DFT results

Within DFT-HSE06, the Sc₃SiSe₂ (010) surface in C2/c, No. 15 (17.2-Å-thick slab) is found to have a work function of 3.7 eV.
Within DFT-HSE06, Mn on the Ti site (Mn(Ti)) in D022 TiAl₃ (1/9 substitution) (remark: doubtful) is found to have a total spin moment per cell of 4.041 Bohr magnetons.
A neutral In-on-Sc antisite (In(Sc)) (site 1 of 2) in Sc₄InGeC₂ in P-6m2, No. 187 (32-atom host supercell, chemical potentials taken from the elemental phases) was studied in PET-OMat-S (machine-learned potential), where its E_form equals 2.4 eV.
Within DFT-HSE06, the NiVO₄ (001) surface in C2/m, No. 12 (6.0-Å-thick slab) is found to have an ionisation energy of 8.3 eV.
Y₅ScNi₂Zn₄ in C2/m, No. 12 was studied in DFT-r2SCAN, where its cell volume per atom equals 21 Å3/atom.
The (110) surface of HfTiAuCu in P4mm (4.6 Å film) was studied in DFT-PBEsol (remark: doubtful), where its density of states within about 0.2 eV of the Fermi energy equals 1.121 states/eV per atom.
Within PET-MAD-S 1.6 (machine-learned potential), a neutral Ru-on-Al antisite (Ru(Al)) (13-fold site) in RuGa₂Al₆ in P31m, No. 157 (27-atom host supercell, chemical potentials taken from the elemental phases) is found to have an E_form of -1.1 eV.
BaSr₃Zn₂ in C2/m, No. 12 was studied in DFT-r2SCAN, where its density of states within about 0.4 eV of the Fermi energy equals 1.133 states/eV per atom.
Within vdW-DF2, the (110) surface of Ni2B in Fm-3m (8.5 Å film) is found to have a work function of 5.0 eV.
Si on the Ti site (Si(Ti)) in gamma-TiAl in P4/mmm, No. 123 (1/16 substitution) was studied in DFT-r2SCAN, where its ΔE_sub equals 0.3 eV.
the PdZn₅ (110) surface in Amm2, No. 38 (3.5-Å-thick slab) was studied in DFT-PBEsol, where its work function equals 4.3 eV.
Ti₅Pd in Cmmm, No. 65 was studied in DFT-r2SCAN, where its density of states within about 0.4 eV of the Fermi energy equals 1.332 states/eV per atom.
Sc₆Pd₂GaSn₃ in I4mm, No. 107 was studied in SevenNet-l3i5 (machine-learned potential), where its cell volume per atom equals 21 Å3/atom.
Within HISS, a (110)-oriented slab of Cu₄Al (around 12 Å thick, {210} surface in the parent cubic setting, substitutional Pt on the outermost Cu sites) is found to have a density of states within about 0.2 eV of the Fermi energy of 0.234 states/eV per atom.
Within DFT-r2SCAN, the RuPt₅ (101) surface in P4/mmm, No. 123 (8.0-Å-thick slab) is found to have a density of states within about 0.2 eV of the Fermi energy of 1.404 states/eV per atom.
Cd on the Sn site (Cd(Sn)) (next to 2 Ag, 1 Au and 3 Pd) in Pd₃Au₂AgSn₆ in C2/m, No. 12 (1/18 substitution) was studied in DFT-r2SCAN, where its density of states within about 0.4 eV of the Fermi energy equals 0.348 states/eV per atom.